First-principles data

When Cd-site Pb (PbCd) in CdTe (cadmium telluride) (charge +2, atom: Te with 1 Pb at 2.92 Å and 3 Cd at 2.93 Å, 2.9 Å from the defect) is calculated with r2SCAN, the Te Bader charge q (ground state) is -0.48 e.